Computed values

Calculations on InSbTeSSe (Pm) with rVV10 (remark: doubtful: the cell and its end members may not have kept one structure) yield an energy of mixing from InSbS2Se and InSbTe2Se in the P21/m structure of 55.04 meV/atom.

Calculations on TaNi (P4/nmm) ((001) biaxial strain, ε = -0.75%) with DFT (PBEsol) yield a density of states within about 0.2 eV of the Fermi level of 0.545 states/eV per atom, a mean Fermi velocity of 4.538 10⁵ m/s, an energy relative to the unstrained cell of 1.524 meV/atom and a mean in-plane stress, positive in tension of -2.317 GPa.

Calculations on WCr₅ (Cmmm) with TM (remark: doubtful: the run may have ended in a false, metastable or unconverged electronic or spin state) yield a magnetic moment of 0.00 μB per atom.

With HSE06 hybrid DFT, we obtain for Ti₆O (P-31m) ((11-20) biaxial strain, ε = -2%) a lowest optical phonon at the zone centre (negative if imaginary) of 176.6 cm⁻¹.

Calculations on Mg3Pt2Au (P4/mmm) (-0.75% biaxial strain in the (110) plane) with DFT (PBEsol) yield a lowest optical phonon at the zone centre (negative if imaginary) of 61.93 cm⁻¹.

With HSE06 hybrid DFT, we obtain for LaOs2Al2B (P4/mmm) a computed band gap of 0.00 eV.

Calculations on strontium metasilicate (P2₁2₁2₁) with DFT-LDA yield a computed smallest direct gap of 4.720 eV.

Calculations on Mo₂Pt₂Se₇Te (P3m1) with r2SCAN meta-GGA (remark: doubtful: it includes the strain energy of another functional's geometry) yield a formation energy of -0.38 eV per atom.